Simulation summary

With r2SCAN, we obtain for MgZrNi2 in Fm-3m a lattice parameter a of 6.205 Å, a D$_{calc}$ of 6.476 g cm⁻³, a ⟨d$_{NN}$⟩ of 2.687 Å and a smallest interatomic separation of 2.687 Å.
With HSE06+D3(BJ), we obtain for a sheet of Hf3PtS8 in P2/m (1 layer) an electron effective mass of 0.55 m₀.